Computed values

Within transition-state theory on RPBE with PBEsol's prefactor, a single Co adatom on the Cu(111) surface alloy with 25 at.% Mo in the outermost layer (remark: not checked against measurements; functionals disagree on its spin; the added element's arrangement is assumed; the prefactor is assumed, and may be tenfold off) is found to have a rate constant kex(25 °C) per path for exchange with a surface atom of 43 s⁻¹, a rate constant kex(100 °C) per path for exchange with a surface atom of 6300 s⁻¹, a rate constant kex(250 °C) per path for exchange with a surface atom of 1.9e+06 s⁻¹ and a rate constant kex(400 °C) per path for exchange with a surface atom of 4.3e+07 s⁻¹.